Q: What does B3LYP-D4/C-PCM give for the first intermediate of Zr–O bond scission in Zr(OH)₃-OZr(OH)₃ (ZrO₂ cluster model) by aqueous HF₂⁻ (3 further explicit waters, etchant at 1 mol/L, a path on which the metal first binds the new group; at this point: with the bond whole and a new group other than water on the metal)?
A: The ∠(new ligand–central atom–leaving group) is 84 °.

Q: What does B3LYP-D4/C-PCM give for the intermediate in the aqueous cleavage of the Y-O bond of Y(OH)2(H2O)-OY(OH)2(H2O) (a cluster model of Y2O3) by HF (3 further explicit waters, etchant at 1 mol/L, a path on which the metal first binds the new group; at this point: with the bond whole and a new group other than water on the metal)?
A: The ∠(new ligand–central atom–leaving group) is 153 °.